Simulation summary

m-HfO2, titanium-on-hafnium substitution next to a silicon-on-hafnium substitution (Ti_{Hf}–Si_{Hf}), charge -1, spin 1/2, about C1 symmetry, nucleus: Hf with 7 O at 2.06 to 2.24 Å, 3.34 Å from the atom with the most spin; DD-PBE0 on HSE06 geometries; Voronoi atomic spin population ρ: 0.001 electrons
diamond cubic Si (space group Fd-3m, cubic), lithium interstitial next to a lattice vacancy (Li_{i}–V_{Si}), charge +1, spin 1, about C3v symmetry, nucleus: Si with 4 Si at 2.36 to 2.37 Å, 3.69 Å from the atom with the most spin, mean of 3 alike; HSE06 hybrid DFT; Voronoi atomic spin population ρ: 0.037 electrons; s-projected spin magnetization within the atom's PAW sphere: 0.003 electrons; PAW-sphere p spin population of the atom: 0.014 electrons; N_d↑ − N_d↓ in the atom's PAW sphere: 0.001 electrons
4H-SiC (space group P63mc), B on Si's site next to interstitial F, 4H polytype, charge -1, spin 1/2, on the quasi-cubic site of Si, about C1 symmetry, nucleus: C with 4 Si at 1.83 to 1.90 Å, 2.57 Å from the atom with the most spin; r2SCAN on HSE06 geometries (remark: this charge is never the stable one); Voronoi atomic spin population ρ: 0.035 electrons
HfO4Zr (space group Pc, monoclinic), yttrium-on-zirconium substitution next to a titanium-on-hafnium substitution (Y_{Zr}–Ti_{Hf}), polar orthorhombic phase, Hf and Zr in alternate (001) planes, charge 0, spin 1/2, about C1 symmetry, nucleus: Hf with 7 O at 2.09 to 2.25 Å, 2.11 Å from the atom with the most spin; r2SCAN on HSE06 geometries (remark: a lower, rearranged state exists); Voronoi atomic spin population ρ: -0.006 electrons
wurtzite AlN, tantalum-on-aluminum substitution (Ta_{Al}), charge 0, spin 1, about C3v symmetry, nucleus: Al with 4 N at 1.87 to 1.91 Å, 3.31 Å from the atom with the most spin, mean of 3 alike; DD-PBE0 on HSE06 geometries; Voronoi atomic spin population ρ: 0.013 electrons